DFT results

Q: What does HSE give for a (01-1) slab of yttrium hafnium oxide (Y4Hf3O12) (P-1) (terminated by O over O, O, O and O, from the bulk band edges)?
A: The ionization potential (IP) is 7.2 eV.

Q: What does r²SCAN+rVV10 give for a (001) slab of barium erbium chloride (Ba2ErCl7) (P21/c) (terminated by Cl over Ba, Cl and Cl, from the bulk band edges) (remark: 4f levels left out)?
A: The ionization potential (IP) is 7.0 eV.

Task: estimate the HSE result for AgCuCdSiS4(103) (I-4) (terminated by Ag over S, from the bulk band edges).
Answer: ionization potential (IP) 6.1 eV

Q: What does r²SCAN+rVV10 give for a (110) slab of cadmium beryllium selenide (Cd3BeSe4) (P-43m) (terminated by CdBeSe2 over Se, from the bulk band edges)?
A: The ionization potential (IP) is 6.2 eV.